First-principles data

r2SCAN+rVV10 run on uncovered (10-10) surface of beta-phase Si3N4, etch step CH2F2(g) → CH2F (on 1 N) + F (on 1 Si), with the surface's N-Si parted (CH2F2 breaking its C-F bond), computational cell spanning 1.32 nm² in the surface plane (remark: charges from the smooth valence density) finished: q_Bader(TS) summed over the atoms from the gas = -0.04 e, total Bader charge Q of the gas-derived atoms in the adsorbed-product structure = -0.44 e
r2SCAN+rVV10 run on bare monoclinic ZrO2(001), etch step *ZrBr + HBr(g) → *ZrBr-Br + H (on 1 O), where Br is shared with Zr (HBr splitting its H-Br bond; once the site has reacted with 1 HBr), 1.07 nm² cell (remark: the surface is metastable, as it has a lower form; charges from the smooth valence density) finished: total Bader charge Q of the gas-derived atoms in the adsorbed-product structure = 0.03 e
r2SCAN+rVV10 run on unfunctionalized a-InGaZnO4, reaction TiCl4 → TiCl3* + Cl* (dissociative adsorption), calculated in a cell of 1.16 square nanometers (remark: one patch of a glass that a learned potential made; charges from the smooth valence density) finished: total atomic charge from Bader analysis of the atoms that came from the gas, at the TS = -0.15 e, Bader net charge of the atoms supplied by the gas, with the products adsorbed = -0.13 e